formula; space group; functional; remark; heat of formation [eV atom⁻¹]
Na₄K₄SOSe₂; I4mm; LAK; -; -1.26
InSrBa₂; P4/mmm; DFT-HSE06; -; -0.26
InAg₅Sr; I4̄m2; DFT-r2SCAN; -; -0.20
GaHf₂C; P6₃/mmc; WC; doubtful: it includes the strain energy of another functional's geometry; -0.85
PbCdSSe; P3m1; DFT-HSE06; -; -0.58
AlRhMg; P6̄2m; DFT-PBEsol; -; -0.56
Zn2SnS4; I-4; DFT-r2SCAN; -; -0.75
Mo₂ZrTiSi₂; I4mm; DFT-PBEsol; -; -0.60
Ca2IrPtN2; Pmmm; SevenNet-l3i5 (machine-learned potential); -; -0.63
NbTaCSe₂; C2/m; MACE-MPA-0 (machine-learned potential); doubtful: it includes the strain energy of another functional's geometry; -0.78
VTa₂WC₃; R3m; DFT-HSE06; -; -0.49
Sr₄As₂BrI; R3̄m; LAK; doubtful: it includes the strain energy of another functional's geometry; -1.76
CaNaP; P4/nmm; DFT-r2SCAN; -; -0.96
CuGeAsTe; R3m; vdW-DF3-opt2; -; 0.01
GaScN₂; P4/nmm; PET-OMat-S (machine-learned potential); -; -0.98
VSCl; C2/m; HSE06+D3(BJ); -; -1.30